| Crystal | System | Method | Remark | Result |
|---|---|---|---|---|
| aluminum at the commensurate interface between Cu(111) and the Ta-terminated (0001) surface of trigonal Ta<sub>2</sub>N | substituting on the most compressed Cu site, one solute atom per 0.72 nm², matched at 13:9 surface cells, rotated by 13.9°, Ta2N strained by -1.2% and -1.2% | r2SCAN | not checked against measurements; an idealized interface, with no sites tried inside the Ta2N | E<sub>seg</sub> relative to a substitutional site in bulk Cu (negative if bound) 0.21 eV |
| Ti-segregated Cu(001)/TiN(001) coincidence interface | substituting on the most compressed Cu site, one solute atom per 0.83 nm², matched at 13:9 surface cells, rotated by 33.7°, TiN strained by 1.5% and 1.5% | r2SCAN | not checked against measurements; an idealized interface, with no sites tried inside the TiN | E<sub>seg</sub> relative to a substitutional site in bulk Cu (negative if bound) -0.24 eV |
| Mn solute at a Σ17 [001](410) symmetric tilt GB in fcc Cu | substituting for Cu 2.2 Å from the boundary plane, one solute atom per 0.79 nm² | r2SCAN | this method missed its lab check | E<sub>seg</sub> relative to a substitutional site in bulk Cu (negative if bound) -0.03 eV |
| cobalt at the coincidence-lattice interface between Cu(111) and the C-terminated (-1-1-1) face of cubic 3C-SiC | one solute atom per 0.72 nm², matched at 13:9 surface cells, rotated by 13.9°, SiC strained by -1.4% and -1.4% | RPBE | not checked against measurements; an idealized interface, with no sites tried inside the SiC | E<sub>seg</sub>,min (from a bulk Cu substitutional site, negative if bound) -0.16 eV |
| interfacial Ti in the Cu(111)/Si<sub>3</sub>N<sub>4</sub>(0001) coincidence interface (beta polymorph of Si<sub>3</sub>N<sub>4</sub>) | most stable interstitial site, one solute atom per 0.50 nm², matched at 9:1 surface cells, rotated by 0°, Si3N4 strained by -0.3% and -0.3% | r2SCAN | not checked against measurements; an idealized interface, with no sites tried inside the Si3N4 | E<sub>seg</sub> relative to a substitutional site in bulk Cu (negative if bound) -0.56 eV |
| Al segregant at the N-terminated Cu(111)/WC-type TaN(0001) coincidence interface | one solute atom per 0.66 nm², matched at 4:3 surface cells, rotated by 30°, TaN strained by -0.6% and -0.6% | RPBE | not checked against measurements; an idealized interface, with no sites tried inside the TaN | E<sub>seg</sub>,min (from a bulk Cu substitutional site, negative if bound) -0.58 eV |
| Al at the Cu(111)/bcc Ta(110) coincidence interface | one solute atom per 0.78 nm², matched at 14:10 surface cells, rotated by 10.2°, Ta strained by 3.1% and -2.7% | RPBE | not checked against measurements; an idealized interface, with no sites tried inside the Ta | E<sub>seg</sub>,min (from a bulk Cu substitutional site, negative if bound) -0.08 eV |
| Zn at the coincidence interface of Cu(111) with O-terminated α-quartz SiO2(0001) | most stable interstitial site, one solute atom per 0.66 nm², matched at 4:1 surface cells, rotated by 0°, SiO2 strained by 2.8% and 2.8% | r2SCAN | not checked against measurements; an idealized interface, with no sites tried inside the SiO2 | E<sub>seg</sub> relative to a substitutional site in bulk Cu (negative if bound) -0.04 eV |
| Mg at the Cu/α-Al<sub>2</sub>O<sub>3</sub> coincidence phase boundary, (111) plane of Cu against the Al-terminated (0001) plane of α-Al<sub>2</sub>O<sub>3</sub> | substituting on the most compressed Cu site, one solute atom per 0.72 nm², matched at 13:4 surface cells, rotated by 13.9°, Al2O3 strained by -4.2% and -4.2% | r2SCAN | not checked against measurements; an idealized interface, with no sites tried inside the Al2O3; the cell's two interfaces act on each other across the thin layer | E<sub>seg</sub> relative to a substitutional site in bulk Cu (negative if bound) -2.13 eV |